formula & space group & system & method & remark & axial component of the ⁴⁷Ti hyperfine tensor, (A∥ − a$_{iso}$)/2 [MHz] \\
\hline
monoclinic HfO2 & P21/c & Ti on Hf's site, charge +1, spin 1/2, about C1 symmetry, nucleus: Ti with 7 O at 1.88 to 2.24 Å, part of the defect, 2.07 Å from the atom with the most spin & r²SCAN on HSE06 geometries & transition-metal guests' couplings missed their lab check; the orbital term is left out, and may be large; in a test radical the isotropic part was over 25% off the all-electron value & -0.26 \\
rutile TiO$_2$ & P4$_2$/mnm & (H$_\text{i}$ + H$_\text{i}$) complex, charge 0, spin 1, about C1 symmetry, nucleus: Ti with 6 O at 1.98 to 2.04 Å, with the most spin & r²SCAN on HSE06 geometries & hardly checked against measurements for such a metal; the orbital term is left out, and may be large; in a test radical the isotropic part was over 25% off the all-electron value & 4.24 \\
β-Si3N4 & P63/m & Ti on Si's site next to a vacancy of N, charge -3, spin 1, on the N site with 3 Si at a mean 1.74 Å, about Cs symmetry, nucleus: Ti with 3 N at 2.02 to 2.11 Å and 2 Si at 2.48 Å, part of the defect and with the most spin & DFT-HSE06 & transition-metal guests' couplings missed their lab check; the ground state is unsure; the orbital term is left out, and may be large & -4.66 \\